First-principles data

Crystal & Symmetry & Functional & Result \\
\hline
C$_{24}$H$_{10}$N$_2$Na$_2$O$_{18}$Zn$_4$ & C2/m & r2SCAN+rVV10 & distance to the next valence band 0.00 eV \\
Ni3Cu3Zn2B & P-62m & DFT-r2SCAN & bulk modulus 167 GPa \\
Rb$_2$PaBr$_2$Cl$_4$ & I4/mmm & r2SCAN+rVV10 & energy above hull 10 meV/atom; cohesive energy 4.06 eV/atom; density 3.98 g/cm³; formation energy with spin-orbit coupling -2.199 eV/atom \\
Y$_2$FeCoSi$_2$ & P$\bar{4}$m2 & DFT-r2SCAN & mean Bader basin volume (Y) 16.8 Å³; mean Bader basin volume (Fe) 13.7 Å³; mean Bader basin volume (Co) 13.9 Å³; mean Bader basin volume (Si) 22.4 Å³ \\
Ba$_4$GeSi & R$\bar{3}$m & DFT-r2SCAN & mean Bader basin volume (Ba) 35.3 Å³; mean Bader basin volume (Ge) 57.8 Å³; mean Bader basin volume (Si) 57.4 Å³ \\
Sr$_2$TaVO$_6$ & P2$_1$/c & r2SCAN+U & sizes of spin moments (with spin-orbit coupling, V) 1.47 μB \\
MgIn$_5$Ga & P4/mmm & DFT-r2SCAN & states at the Fermi level per eV per atom of its element (In 5s) 0.13; states at the Fermi level per eV per atom of its element (In 5p) 0.32; states at the Fermi level per eV per atom of its element (Ga 4s) 0.12; states at the Fermi level per eV per atom of its element (Ga 4p) 0.26 \\
K3AmF7 & Cm & DFT-r2SCAN & sizes of spin moments (with spin-orbit coupling, Am) 4.34 μB; net spin moment (with spin-orbit coupling) 4.83 μB per formula unit \\